crystal, symmetry, case, functional, result
Li6MoO6, R-3, -, PET-MAD-S 1.6 (machine-learned potential), lowest q = 0 optical phonon frequency ν_opt (minus sign if imaginary) 161.1 1/cm
Sc2Y2AlN5, R3m, -, PET-OMAD-S+D3(BJ) (machine-learned potential), lowest q = 0 optical phonon frequency ν_opt (minus sign if imaginary) 108.0 1/cm
WAsBr, -, two-dimensional (2D) nanosheet, PBEsol, lowest q = 0 optical phonon frequency ν_opt (minus sign if imaginary) 141.6 1/cm
HfNCl, R-3m, +1.5% biaxial strain in the (0001) plane, PBE+D3(BJ), lowest q = 0 optical phonon frequency ν_opt (minus sign if imaginary) 107.8 1/cm; average high-frequency dielectric constant 5.112; zero-frequency electronic refractive index (directional average) 2.261; optical birefringence (extraordinary minus ordinary) -0.357
rhombohedral MgZnO₂, #166, -, PBEsol, lowest q = 0 optical phonon frequency ν_opt (minus sign if imaginary) 110.5 1/cm; average high-frequency dielectric constant 4.108; zero-frequency electronic refractive index (directional average) 2.027; optical birefringence (extraordinary minus ordinary) -0.039
marcasite-type iron diselenide, -, ε_biax = -1% in the (010) plane, LDA+U, lowest q = 0 optical phonon frequency ν_opt (minus sign if imaginary) 146.6 1/cm
rhombohedral MoVC₂, #166, -, PET-OMat-S (machine-learned potential), lowest q = 0 optical phonon frequency ν_opt (minus sign if imaginary) -61.59 1/cm
tetragonal NaSr₂SiI, #99, -, r2SCAN, lowest q = 0 optical phonon frequency ν_opt (minus sign if imaginary) 44.64 1/cm
wurtzite SiGe, #186, ε_biax = +3% in the (0001) plane, LDA, lowest q = 0 optical phonon frequency ν_opt (minus sign if imaginary) 66.09 1/cm
rhombohedral In₂PSb, #160, at 8 GPa, r2SCAN, lowest q = 0 optical phonon frequency ν_opt (minus sign if imaginary) 25.30 1/cm
Ca3Zn2O5, R-3m, -, rigid-ion Morse (force field), lowest q = 0 optical phonon frequency ν_opt (minus sign if imaginary) 70.21 1/cm
monoclinic FeCo₂Te₄, #12, -, PET-OMat-S (machine-learned potential), lowest q = 0 optical phonon frequency ν_opt (minus sign if imaginary) 77.94 1/cm